Calculated properties

Within ωB97X-D3(BJ), the transition state of the gas-phase protolysis Ga(C2H5)(OH)2 + H2O → Ga(OH)3 + C2H6 (singlet path) is found to have a Ga-C distance (breaking bond) of 2.16 Å, a Ga-C Mayer bond order (breaking bond) of 0.58, a H-O distance (breaking bond) of 1.24 Å, a H-O Mayer bond order (breaking bond) of 0.45, a Ga-O distance (forming bond) of 1.97 Å and a Ga-O Mayer bond order (forming bond) of 0.61.

The Pd interstitial in wurtzite BeO was studied in HSE06 (remark: a further charge may be stable; a lower state may be missing; this method missed its lab check), where its highest stable charge equals 4 e and its lowest stable charge equals -4 e.

One impact of a neutral 50 eV Ar atom on hydroxylated m-HfO2(-111) slab, 2.3 OH nm⁻² terminal and 2.3 OH nm⁻² bridging, after exchanging 4.6 OH per nm² for F (normal incidence at 0 K, aimed 0.1 Å off the highest Hf, the path missing an F 0.6 Å above the top by 1.88 Å and an Hf 0.4 Å below the top by 0.10 Å) was studied in r2SCAN+rVV10 on r2SCAN geometries (remark: not checked against measurements; the pseudopotentials make the closest collision's repulsion too high; one trajectory, not a mean; too near zero to tell its sign), where its lasting energy change (of the relaxed slab and whatever left it, at rest, over the untouched slab and the free projectile) equals 0.05 eV.

[La(H3SiO4)(OH)(H2O)6]⁺(aq) (square antiprismatic, singlet, ligand bound by 1 O, protonated at O ×3; ligand, in any protonation state: silicate) was studied in ωB97M-V/SMD//B3LYP-D4 with no outer waters, where its intrinsic atomic orbital charge on La equals 1.68 e, its intrinsic atomic orbital charge on the H3SiO4 ligand equals -0.77 e, its mean intrinsic atomic orbital charge per water ligand equals 0.11 e, its intrinsic atomic orbital charge on the hydroxide ligand equals -0.55 e and its intrinsic atomic orbital charge on the most positive H equals 0.426 e.

Within r2SCAN+rVV10, a shorted capacitor of polar (Pca21) Hf0.5Zr0.5O2 (111) between Rh(111) electrodes (6 cation planes thick, ordered alloy, fcc Rh strained to fit the film, abrupt single-domain model, polarization counted from cubic fluorite, with 1/2 O removed and 1/2 N added for each outermost cation at its top interface, polarized toward the top interface) (remark: not checked against measurements) is found to have a shift of the top interface's electron barrier from the stoichiometric interface's of -0.44 eV.

The Cd-Cd pair (Cd_In–Cd_In) in zinc-blende InP (F-43m, cubic) (charge -1, spin 1/2, about C2v symmetry, nucleus: In with 4 P at 2.55 to 2.56 Å, 10.54 Å from the atom with the most spin, mean of 2 alike) was studied in DD-PBE0 on HSE06 geometries (remark: probably depends on the cell's size; rough, as it's sensitive to the k-mesh; the isotropic part lacks core polarization), where its isotropic ¹¹⁵In hyperfine coupling a equals -18.1 MHz and its axial ¹¹⁵In hyperfine coupling b (A∥ = a + 2b) equals 2.08 MHz.

Within HSE06 on r2SCAN geometries, an O atom (bonded to 2 In and 1 Ga; 3.52 Å from the defect) at an O vacancy holding two H (charge 0; as two H on metals; the missing O was bonded to 3 In; nearest metals In at 2.1 Å, In at 2.2 Å, In at 2.2 Å, In at 3.0 Å and In at 3.4 Å) in amorphous multicomponent oxide with In, Ga and Zn cations in a mole ratio of 4:1:1 (remark: such values missed their lab check; a learned potential made the glass) is found to have a quadrupole coupling C_Q of ¹⁷O of 4.35 MHz.

an extra C atom in amorphous Ir45Ta55 (mean over cells, no tunneling) was studied in RPBE + harmonic transition-state theory on rescaled r2SCAN geometries and vibrations (remark: not checked against measurements; for H in metallic glasses such barriers are mostly above the measured ones; a learned potential made the glass; may be off by several orders of magnitude), where its log10 of the diffusivity in m²/s (25 °C) equals -50.6, its log10 of the diffusivity in m²/s (100 °C) equals -41.7 and its log10 of the diffusivity in m²/s (400 °C) equals -26.0.